Computed values

Within HSE06 ΔSCF, an As atom (bonded to 4 Ga at 2.45 to 2.46 Å; 9.4 Å into the GaAs from the interface) in a stack of Al2O3/GaAs(001) stack (As-terminated substrate) (remark: atoms' shifts narrowly missed their lab check; one small model of the interface) is found to have an arsenic 3d binding energy minus its average over the interior of the GaAs of 0.00 eV.

Within r2SCAN-D4//PBE0-D3(BJ), the gas-phase reaction CoCp(C2H4)2 + H2 → CoH(C2H4)2 + CpH (remark: not checked against measurements; the products need a change of spin; oxidative addition wasn't searched) is found to have a single-step enthalpy of the transition state relative to separated reactants at 298 K of 192.2 kJ/mol.

Pbcn-HfO2 containing 3.12 at.% Ta (cation basis) and 1.56 at.% N (anion basis) (stress-free, one quasi-random Hf31TaO63N cell) was studied in r²SCAN (remark: not checked against measurements), where its shortest cell edge in the pseudocubic setting equals 4.901 angstrom, its intermediate pseudocubic lattice parameter equals 5.217 angstrom and its maximum pseudocubic lattice parameter equals 5.740 angstrom.

the gas-phase dissociative ionization e⁻ + MoCp(CO) → MoCp + CO⁺ + 2 e⁻ was studied in B2GP-PLYP-D3(BJ)//ωB97X-D3(BJ) (remark: not checked against measurements; a ground state's spin is unsure; spin-contaminated), where its thermochemical threshold at 0 K equals 16.54 eV.

Within r2SCAN+rVV10 with HSE06 band edges, Mo-site Sn (SnMo) in 2H-molybdenum disulphide [P6_3/mmc, hexagonal] is found to have a ZPL (h⁺ capture at q = -2) of 0.96 eV, a Franck–Condon relaxation energy on hole trapping by the -2 charge state of 0.03 eV and an emission FWHM at 300 K for hole capture in charge state -2 of 0.10 eV.

Within PBEsol, the band of the O-H stretch of OH bonded to two Al (the higher in wavenumber of 2 such; 3 modes per cell) at the reacting site after the step O-H* + O-HfCl3* → (O)2HfCl2* + HCl (earlier: HfCl4 binds at O-H and loses Cl as HCl) on OH-terminated α-Al2O3(0001) with 15.3 bridging OH nm⁻² (1.4 nm² cell) (remark: not checked against measurements; the product may have lower forms; rough, from few k-points) is found to have an IIR per cell (in-plane, x + y) of 6.5 km/mol.

Ti(CH3)2Cp2 adsorbed on Si-terminated C54-TiSi2(111) was studied in detailed balance with unit sticking on optB88-vdW//rev-vdW-DF2 (remark: the same calculation in rev-vdW-DF2 missed its lab check on binding energies), where its log10(kd/s⁻¹) for desorption at 200 °C equals 9.3, its log10(kd/s⁻¹) for desorption at 300 °C equals 10.7 and its log10(kd/s⁻¹) for desorption at 400 °C equals 11.6.

Within PBEsol, the band of the antisymmetric Si-H stretch of SiH2 bonded to Si (one mode per cell) at the reacting site after the step Si2H6(g) → Si2H5* + H* (at the two atoms of one dimer (bare Si and bare Si)) on clean 2×1-reconstructed Si(001) surface (2.4 nm² cell) (remark: not checked against measurements; the product may have lower forms; rough, from few k-points) is found to have an IIR per cell (in-plane, x + y) of 37 km/mol.

a single Cu adatom on the Ta(110) surface whose outermost layer is one-quarter Ru was studied in RPBE (remark: the same calculation in r2SCAN+rVV10 missed its lab check on metal adatoms; the added element's arrangement is assumed), where its adsorption energy relative to the free atom (negative = bound) equals -3.086 eV.

a free-standing (001) film of 6 cation layers cut from polar orthorhombic (Pca21) HfO2 (polar axis c, 1×2 cell, with 2 × (OH⁻ added on the positive face and H⁺ added on the negative face), doped with 1 Ti for Hf per 52 Å² cell, dopants in the outermost cation layer at the polarization's negative face) was studied in r2SCAN on r2SCAN+rVV10 geometries (remark: not checked against measurements; sensitive to the arrangement of H), where its doping-induced change in the vacuum level difference (positive polar surface minus negative polar surface) equals -0.02 eV.

Within DD-PBE0 on HSE06 geometries, a germanium–oxygen divacancy (VGe–VO) in rutile germania (charge -1, spin 1/2, about Cs symmetry, nucleus: Ge with 6 O at 1.75 to 1.99 Å, 4.3 Å from the atom with the most spin) (remark: the isotropic part lacks core polarization) is found to have a ⁷³Ge isotropic HF parameter a of 1.31 MHz and a uniaxial part (A∥ − A_iso)/2 of the Ge-73 hyperfine tensor of 0.01 MHz.

An O atom (bonded to 3 In and 1 Zn; 2.67 Å from the defect) at interstitial H (charge -1; as a hydroxyl; nearest metals Ga at 2.4 Å, Zn at 2.8 Å, In at 2.9 Å, Ga at 3.0 Å and Ga at 3.2 Å) in a-InGaZnO4 at a low density of 5.24 g/cm³ was studied in HSE06 on r2SCAN geometries (remark: such values missed their lab check; a learned potential made the glass; it may ionize in a larger cell; metals trap two of the electrons, and in HSE06 such forms are almost never as stable as charge +1; includes a lasting rearrangement of the glass), where its ¹⁷O quadrupole coupling constant (C_Q) equals 2.99 MHz.

Within optB88-vdW//rev-vdW-DF2, CH3OH adsorbed on the (10-12) facet of TaSi2 with Si as the terminating layer (remark: the same calculation in rev-vdW-DF2 missed its lab check on binding energies) is found to have an adsorption free energy in the harmonic approximation at 200 °C and 10 Pa of 0.60 eV, an adsorption free energy in the harmonic approximation at 300 °C and 10 Pa of 0.84 eV and an adsorption free energy in the harmonic approximation at 400 °C and 10 Pa of 1.08 eV.

the gas-phase reaction Si(iPr)4 → SiH(iPr)3 + propene was studied in transition-state theory on ωB97M(2)//PBE0-D3(BJ) (remark: not checked against measurements), where its log10 of the HPL rate constant k∞ in s⁻¹ at 200 °C equals -27.2, its log10 of the HPL rate constant k∞ in s⁻¹ at 300 °C equals -20.1 and its log10 of the HPL rate constant k∞ in s⁻¹ at 400 °C equals -15.0.

scandium-doped R3m InGaZnO4 with a dopant concentration of 3.1×10²¹ cm⁻³ (25% of the zinc sites) (crystal with Ga and Zn in separate layers, periodic array of neutral dopants, at the undoped r2SCAN lattice, no spin-orbit coupling) was studied in r²SCAN (remark: the same calculation in HSE06 missed its lab check), where its optical effective mass of electrons m*_opt equals 0.659 mₑ and its intraband plasma frequency equals 2.53 eV.

The reaction [C4H9S]* + Ta(NMe2)5 → NMe2* + [C4H9S]Ta(NMe2)4 (Ta(NMe2)5 = pentakis(dimethylamido)tantalum) at a full inhibitor layer of butanethiol (bound by BuSH → C4H9S* + ½ H2; 6.1 per nm²), less one molecule per cell, on clean copper (111) surface (1.48 nm² cell, gas at 10 Pa) was studied in transition-state theory on r2SCAN+rVV10 (remark: not checked against measurements; a surface atom is drawn up, over an unknown barrier; an inhibitor lifts off the surface, over an unknown barrier; from a constrained structure, not a true saddle; includes a rearrangement of the surface; the top may be a constrained point on the way into the layer; with estimated vibrations), where its Arrhenius Ea of the reaction from the adsorbed state at 250 °C equals 3.03 eV, its log10 of the first-order pre-exponential factor for reaction of the adsorbed species in s⁻¹ at 250 °C equals 14.1, its log10 k_fwd (k_fwd in s⁻¹, adsorbed reactant) at 250 °C equals -15.1 and its log10 of the reaction probability at 250 °C equals -30.0.